Simulation summary

| Crystal | Symmetry | Functional | V/N [A^3/atom] |
|---|---|---|---|
| Zn4Te3Se | Amm2 | PET-OMAD-S (machine-learned potential) | 28.0 |